{"formula": "amorphous multicomponent oxide with In, Ga and Zn cations in a mole ratio of 2:1:3", "case": "O atom (bonded to 2 Ga and 1 Zn at 1.84 to 1.93 Å), quenched sample no. 3, free of defects", "xc": "r2SCAN with semicore states", "remark": "such values missed their lab check; a learned potential made the glass", "C_Q (e²qQ/h) of ¹⁷O [MHz]": 5.83}